## Ag$_{3}$AlAu$_{3}$Ga$_{2}$Y$_{3}$ (Imm2)
DFT-r2SCAN results
mean distance from Ga to its 8 nearest neighbours: 2.999 Å

## Co$_{6}$Cr$_{3}$Ga$_{2}$In (Immm)
DFT-r2SCAN results
mean distance from Ga to its 8 nearest neighbours: 2.464 Å